When Hf4InC2Sb (11-20) (#187) (film 6.7 angstroms in thickness) is calculated with DFT (r2SCAN), the vacuum work function is 3.7 eV.